Simulation summary

* monoclinic (P21/c) ZrO2 with Al on 12.5% of the cation sites and compensating vacancies on 3.12% of the O sites, clamped to the polar phase's (111) plane at +2% biaxial strain, in its own lowest orientation, one quasi-random Zr28Al4O62 cell: DFT-LDA (remark: not checked against measurements) pseudocubic lattice parameter, shortest axis 4.875 Å, intermediate pseudo-cubic cell parameter 5.048 Å, longest pseudocubic lattice constant 5.289 Å
* vacancy-compensated In-doped Pca2₁ ZrO$_2$, In on 6.25% of cation sites and vacancies on 1.56% of O sites, clamped to the polar phase's (111) plane at +2% biaxial strain, in its own lowest orientation, one quasi-random Zr30In2O63 cell: DFT (PBEsol) (remark: not checked against measurements) pseudocubic lattice parameter, shortest axis 5.100 Å, intermediate pseudo-cubic cell parameter 5.111 Å, longest pseudocubic lattice constant 5.309 Å
* In-doped orthorhombic Pbcn HfO$_2$ with 6.25% of cation sites doped and charge-compensating O vacancies on 1.56% of O sites, clamped to the polar phase's (001) plane at 0% biaxial strain, in its own lowest orientation, one quasi-random Hf30In2O63 cell: r²SCAN+rVV10 (remark: not checked against measurements) pseudocubic lattice parameter, shortest axis 5.028 Å, intermediate pseudo-cubic cell parameter 5.232 Å, longest pseudocubic lattice constant 5.582 Å
* vacancy-compensated Gd-doped Pca2₁ HfO$_2$, Gd on 12.5% of cation sites and vacancies on 3.12% of O sites, clamped to the polar phase's (001) plane at 0% biaxial strain, in its own lowest orientation, one quasi-random Hf28Gd4O62 cell: DFT-LDA (remark: not checked against measurements) pseudocubic lattice parameter, shortest axis 5.024 Å, intermediate pseudo-cubic cell parameter 5.071 Å, longest pseudocubic lattice constant 5.198 Å
* Ga-doped antipolar orthorhombic Pbca ZrO$_2$ with 6.25% Ga on the cation sites and 1.56% charge-compensating O vacancies on the O sites, clamped to the polar phase's (111) plane at +3% biaxial strain, in its own lowest orientation, one quasi-random Zr30Ga2O63 cell: DFT (PBEsol) (remark: not checked against measurements) pseudocubic lattice parameter, shortest axis 5.088 Å, intermediate pseudo-cubic cell parameter 5.128 Å, longest pseudocubic lattice constant 5.282 Å
* polar orthorhombic (Pca21) HfO2 with Y on 6.25% of the cation sites and compensating vacancies on 1.56% of the O sites, clamped to the polar phase's (111) plane at +3% biaxial strain, in its own lowest orientation, one quasi-random Hf30Y2O63 cell: DFT (PBEsol) (remark: not checked against measurements) pseudocubic lattice parameter, shortest axis 5.102 Å, intermediate pseudo-cubic cell parameter 5.115 Å, longest pseudocubic lattice constant 5.305 Å
* Sr-doped antipolar orthorhombic Pbca ZrO$_2$ with 6.25% Sr on the cation sites and 3.12% charge-compensating O vacancies on the O sites, clamped to the polar phase's (001) plane at -2% biaxial strain, in its own lowest orientation, one quasi-random Zr30Sr2O62 cell: DFT-LDA (remark: not checked against measurements) pseudocubic lattice parameter, shortest axis 4.921 Å, intermediate pseudo-cubic cell parameter 5.129 Å, longest pseudocubic lattice constant 5.233 Å
* (Mg, Mo) co-doped monoclinic ZrO$_2$ (P21/c) with 6.25% Mg and 6.25% Mo on the cation sites, stress-free, one quasi-random Zr28Mg2Mo2O64 cell: r²SCAN+rVV10 (remark: not checked against measurements) pseudocubic lattice parameter, shortest axis 5.106 Å, intermediate pseudo-cubic cell parameter 5.205 Å, longest pseudocubic lattice constant 5.273 Å
* barium and tungsten co-doped tetragonal-phase Hf$_{0.5}$Zr$_{0.5}$O$_2$ (P42/nmc), at 6.25% and 6.25% of cation sites, respectively, stress-free, one quasi-random Hf14Zr14Ba2W2O64 cell: HSE06 hybrid DFT (remark: not checked against measurements; the tetragonal cell is distorted, and is tetragonal only on average) pseudocubic lattice parameter, shortest axis 5.140 Å, intermediate pseudo-cubic cell parameter 5.158 Å, longest pseudocubic lattice constant 5.232 Å
* tetragonal P42/nmc Hf$_{0.5}$Zr$_{0.5}$O$_2$ co-doped with Ta on 12.5% of cation sites and N on 6.25% of anion sites, stress-free, one quasi-random Hf14Zr14Ta4O60N4 cell: r2SCAN meta-GGA (remark: not checked against measurements; the tetragonal cell is distorted, and is tetragonal only on average) pseudocubic lattice parameter, shortest axis 5.073 Å, intermediate pseudo-cubic cell parameter 5.077 Å, longest pseudocubic lattice constant 5.238 Å
* scandium and vanadium co-doped tetragonal-phase HfO$_2$ (P42/nmc), at 3.12% and 3.12% of cation sites, respectively, stress-free, one quasi-random Hf30ScVO64 cell: r2SCAN meta-GGA (remark: not checked against measurements; the tetragonal cell has distorted in this method) pseudocubic lattice parameter, shortest axis 5.060 Å, intermediate pseudo-cubic cell parameter 5.083 Å, longest pseudocubic lattice constant 5.215 Å
* HfO$_2$ + 12.5 at.% Sc + 6.25 at.% W (cation basis), orthorhombic Pbca, antipolar, stress-free, one quasi-random Hf26Sc4W2O64 cell: DFT-LDA (remark: not checked against measurements) pseudocubic lattice parameter, shortest axis 4.933 Å, intermediate pseudo-cubic cell parameter 4.989 Å, longest pseudocubic lattice constant 5.161 Å